Calculated properties

HSE06 ΔSCF on r²SCAN+rVV10 geometries gives a surface Si atom (bonded to H and 2 Si, and to O of the adsorbate; 0.1 Å above the adsorbate-free surface's top heavy atom) beside intact adsorbed OH on Si(100)-(2×1):H with H–Si–Si–H dimers (surface coverage 0.85 nm⁻²) (remark: its lab check passed, but had no case like this; a bond of the surface opens) a core-level Si 2p3/2 binding energy (from the vacuum level of the adsorbate-free surface, calibrated to one measured line) of 104.98 eV and a core-level Si 2p3/2 binding-energy shift (relative to the substrate's own line) of 1.07 eV.
PBEsol ΔSCF on r²SCAN+rVV10 geometries gives a surface Si atom (bonded to 3 N, and to O of the adsorbate; 0.3 Å below the adsorbate-free surface's top heavy atom; Si-N 1.70 to 1.76 Å, Si-adsorbate O 1.65 Å) beside intact adsorbed Si(OEt)4 on clean β-Si3N4(0001) surface (surface coverage 0.67 nm⁻²) (remark: its lab check passed, but had no case like this; the surface is metastable, as it has a lower form; partly dissociated, with a bond stretched by over 18%) a core-level Si 2p3/2 binding energy (from the vacuum level of the adsorbate-free surface, calibrated to one measured line) of 107.65 eV and a core-level Si 2p3/2 binding-energy shift (relative to the substrate's own line) of 0.93 eV.
PBEsol ΔSCF on r²SCAN+rVV10 geometries gives a surface Si atom (bonded to 2 Si and Ge, and to O of the adsorbate; 0.6 Å below the adsorbate-free surface's top heavy atom) beside intact adsorbed acetylacetone (enol) on pristine Si0.5Ge0.5(100) with buckled dimers in a p(2×2) arrangement (surface coverage 0.82 nm⁻²) (remark: one random arrangement of the alloy) a core-level Si 2p3/2 binding energy (from the vacuum level of the adsorbate-free surface, calibrated to one measured line) of 104.87 eV and a core-level Si 2p3/2 binding-energy shift (relative to the substrate's own line) of 0.58 eV.
HSE06 ΔSCF on r²SCAN+rVV10 geometries predicts that a Si atom (bonded to 2 H, and to 2 O and 2 Hf of the surface) of intact adsorbed SiH2 on am-HfO2 with a surface OH concentration of 6.7 per nm² (surface coverage 0.84 nm⁻²) (remark: its lab check passed, but had no case like this; one small patch, and a learned potential made the glass; at best metastable, as a reacted form is lower; a bond of the surface opens) has a core-level Si 2p3/2 binding energy (from the vacuum level of the adsorbate-free surface, calibrated to one measured line) of 105.18 eV.
PBEsol ΔSCF on r²SCAN+rVV10 geometries gives a Si atom (in ClH2Si; bonded to 2 H and Cl, and to 5 Cu of the surface) of the adsorbed product of the step SiH2Cl2 → SiH2Cl* + Cl* on bare Cu(110) slab (surface coverage 0.93 nm⁻²) (remark: its lab check passed, but had no case like this; the product may have lower forms) a core-level Si 2p3/2 binding energy (from the Fermi level, calibrated to one measured line) of 100.70 eV.
r²SCAN ΔSCF on r²SCAN+rVV10 geometries gives a surface Si atom (bonded to 3 C, and to O of the adsorbate; level with the adsorbate-free surface's top heavy atom) beside intact adsorbed acetic acid on bare 4H-SiC(11-20) (coverage 0.93 per nm²) (remark: at best metastable, as a reacted form is lower) a core-level Si 2p3/2 binding energy (from the vacuum level of the adsorbate-free surface, calibrated to one measured line) of 105.54 eV, a core-level Si 2p3/2 binding-energy shift (relative to the substrate's own line) of 0.00 eV, an initial-state part of the Si 2p3/2 shift (relative to the substrate's own line) of -0.32 eV and a final-state (screening) part of the Si 2p3/2 shift (relative to the substrate's own line) of 0.32 eV.